DFT results

Compound  Case  Functional  Remark  Result
amorphous In-Ga-Zn oxide (In:Ga:Zn = 1:1:2)  H atom (neighbours Ga at 1.61 Å (which has 3 O); nearest O at 2.63 and 2.90 Å) at an O vacancy holding one H (charge 0; as H on metal; the missing O was bonded to 1 In, 1 Ga and 2 Zn; nearest metals Ga at 1.8 Å, Zn at 2.3 Å, In at 2.5 Å, Zn at 2.5 Å and Ga at 3.4 Å)  LAK on r2SCAN geometries  a learned potential made the glass; this form is never the stable one in HSE06  net s spin on the atom (in its PAW sphere) 0.009 electrons
amorphous In-Zn-O with In:Zn = 1:3  Zn atom (neighbours O at 1.98, 2.04, 2.09 and 2.35 Å; nearest metal Zn at 2.76 Å; 1.94 Å from the defect) at an O vacancy (charge +1; the missing O was bonded to 1 In and 3 Zn; nearest metals Zn at 1.9 Å, Zn at 1.9 Å, Zn at 2.5 Å, In at 2.6 Å and In at 3.3 Å)  LAK on r2SCAN geometries  a learned potential made the glass; it may ionize in a larger cell; this form is never the stable one in HSE06  net s spin on the atom (in its PAW sphere) 0.045 electrons; net p spin on the atom (in its PAW sphere) 0.032 electrons; net d spin on the atom (in its PAW sphere) 0.002 electrons